Q: What does DFT (r2SCAN) give for SrLaPd (C2/m)?
A: The strontium electric field gradient (V$_{zz}$) is -2.65 ×10²¹ V/m², the asymmetry parameter η of the Sr EFG tensor is 0.44, the Sr quadrupolar coupling constant C$_Q$ (absolute value) is 19.6 MHz, the highest Sr NQR frequency is 3.21 MHz, the lanthanum electric field gradient (V$_{zz}$) is -3.39 ×10²¹ V/m² and the asymmetry parameter η of the La EFG tensor is 0.72.

Task: estimate the r²SCAN with HSE06 band edges result for a N-on-O antisite defect in Sm$_2$O$_2$(CN$_2$) (P$\bar{3}$m1) (in the growth that favours it most).
Answer: defect formation energy at mid-gap 1.14 eV

Q: What does DFT (r2SCAN) give for La$_4$SnSb (C2/c)?
A: The nearest-neighbour La–La distance is 3.13 Å, the nearest-neighbour Sn–Sn distance is 3.27 Å, the first-neighbor distance r(La–Sn) is 3.32 Å and the first-neighbor distance r(La–Sb) is 3.35 Å.

Q: What does DFT (r2SCAN) give for NiRhIr$_2$ (Pmm2)?
A: The θ$_{CW}$ is 65 K.

Q: What does DFT (r2SCAN) give for a-Ir–Ti–Zr (39 at.% Ir, 33 at.% Ti and 28 at.% Zr) (remark: a learned potential made the glass; the density missed its lab check)?
A: The mean coordination by solid-angle shells is 12.357 and the mean bond length by solid-angle shells is 2.936 Å.

Q: What does DFT (r2SCAN) give for Nb5In (P4/mmm)?
A: The lowest volume plasmon energy E$_p$ is 14.51 eV and the spectral width of the indefinite-permittivity range is 0.00 eV.

Q: What does r²SCAN+rVV10 and r²SCAN give for Sr$_5$Sn$_2$P$_6$ (Pbam)?
A: The polaron mass for holes is 0.69 m₀.

Q: What does r²SCAN+SOC give for free holes in orthorhombic vanadium pentoxide (Pmmn)?
A: The S at carrier concentration 1e+21 cm⁻³ and T = 300 K is 132 μV K⁻¹.

Task: estimate the DFT (r2SCAN) result for ScTiAu$_4$Ga$_2$ (P4/mmm).
Answer: gold electric field gradient (V$_{zz}$) -1.06 ×10²¹ V/m², asymmetry parameter η of the Au EFG tensor 0.99, Au quadrupolar coupling constant C$_Q$ (absolute value) 14.1 MHz and highest Au NQR frequency 8.12 MHz

Q: What does r²SCAN+SOC give for CoPd8Zn2 (C2/m)?
A: The Co orbital moment for magnetization along [0.35 0 1] is 0.080 Bohr magnetons.

Task: estimate the DFT (r2SCAN) result for Rb2Li2BaF7 (I4/mmm).
Answer: spin-wave stiffness 452 meV Å² and A$_{ex}$ 1.0 pJ/m

Q: What does DFT (r2SCAN) give for Ir-193 Moessbauer spectrometry of SrMgIrZn (R3m)?
A: The ΔE$_Q$(Ir) is 1.90 mm/s, the iridium electric field gradient (V$_{zz}$) is 12.3 ×10²¹ V/m² and the asymmetry parameter η of the Ir EFG tensor is 0.00.

Task: estimate the r²SCAN shifted to the HSE06 gap result for Mg$_2$PaOsO$_8$ (Cmmm).
Answer: direct absorption coefficient at 589 nm 33 per μm

Q: What does DFT (r2SCAN) give for K2CdCr2O8·2H2O (P-1) (at 300 K)?
A: The percentage contribution of four-phonon processes to the scattering of heat-carrying phonons is 13 and the 100 × κ$_C$/(κ$_P$ + κ$_C$) is 22.

Task: estimate the hybrid DFT (HSE06) result for a Co atom occupying a Sc lattice site in Sc$_4$C$_3$ (I$\bar{4}$3d).
Answer: E(0/-1) - E$_{VBM}$ 0.01 eV, E$_{CBM}$ - E(0/-1) 1.00 eV, E(-1/-2) - E$_{VBM}$ 0.54 eV and E$_{CBM}$ - E(-1/-2) 0.47 eV

Q: What does r²SCAN+rVV10 give for Fd$\bar{3}$m ZnAl$_2$O$_4$(111) on top of P6$_3$/mmc MoSe$_2$(0001)?
A: The interfacial work of separation is 0.37 J/m^2.

Task: estimate the DFT (r2SCAN) result for CaAu$_2$Ga (P6$_3$/mmc).
Answer: Au quadrupolar coupling constant C$_Q$ (absolute value) 41.1 MHz and highest Au NQR frequency 20.5 MHz

Q: What does DFT (r2SCAN) give for Au-197 Moessbauer spectrometry of NdAuAl (Pnma)?
A: The ΔE$_Q$(Au) is 0.99 mm/s, the gold electric field gradient (V$_{zz}$) is 8.13 ×10²¹ V/m² and the asymmetry parameter η of the Au EFG tensor is 0.98.

Q: What does DFT (r2SCAN) give for Zr$_2$PtCu (Amm2)?
A: The E$_{hull}$ is 20 meV atom⁻¹, the cohesive energy per atom is 5.90 eV/atom, the density of states at the Fermi level is 0.68 per eV per atom, the bare Sommerfeld coefficient is 6.40 mJ/(mol K²) and the spin-orbit-corrected formation energy per atom is -0.668 eV/atom.

Q: What does DFT (r2SCAN) give for Rb$_2$Au$_2$Pb (C2/c)?
A: The Au quadrupolar coupling constant C$_Q$ (absolute value) is 334 MHz and the highest Au NQR frequency is 175 MHz.

Task: estimate the HSE06+SOC result for YAsTe (Pnma).
Answer: ratio of a-axis electrical conductivity to relaxation time at room temperature without doping 20 ×10¹⁸ per Ω m s, ratio of a-axis electrical conductivity to relaxation time at 600 K without doping 20 ×10¹⁸ per Ω m s and ratio of a-axis electrical conductivity to relaxation time at 900 K without doping 20 ×10¹⁸ per Ω m s

Q: What does r²SCAN+SOC give for ScCo3B2 (P6/mmm)?
A: The magnetocrystalline anisotropy constant is 0.11 MJ/m³ and the anisotropy energy E$_{ani}$ is 0.014 meV per magnetic atom.

Task: estimate the HSE06+SOC result for Y$_3$WB$_7$ (Cmcm).
Answer: S$_{undoped}$(300 K) with DOS scattering 0 μV K⁻¹, S$_{undoped}$(600 K) with DOS scattering -2 μV K⁻¹ and S$_{undoped}$(900 K) with DOS scattering -9 μV K⁻¹

Task: estimate the r²SCAN+U shifted to the HSE06 gap result for Sr2Fe(PO4)3 (C2/c).
Answer: direct absorption coefficient at 589 nm 12 per μm